According to B3LYP-D4/C-PCM with no outer waters, aqueous [Au(C3H2O4)(OH)]²⁻ (linear, singlet, ligand bound by 1 carboxyl O; ligand, in any protonation state: malonate) has an O-H bond distance (most positive H) of 0.969 Å, a ZPVE of 172.0 kJ/mol and a number of atoms coordinated to Au of 2.

According to B3LYP-D4/C-PCM with no outer waters, the aqueous [Cu(C10H8N2)(H2O)2]⁺ ion (distorted tetrahedral, singlet, ligand bound by 2 ring N; ligand, in any protonation state: 2,2′-bipyridine) has an O-H bond distance (most positive H) of 0.970 Å, a ZPVE of 544.0 kJ/mol and a number of atoms coordinated to Cu of 4.

According to B3LYP-D4/C-PCM with no outer waters, aqueous [Ru(C3H4N2)2(H2O)4]²⁺ (octahedral, singlet, ligand bound by 2 ring N, protonated at ring N ×2; ligand, in any protonation state: imidazole) has an O-H bond distance (most positive H) of 0.972 Å, a ZPVE of 653.6 kJ/mol and a number of atoms coordinated to Ru of 6.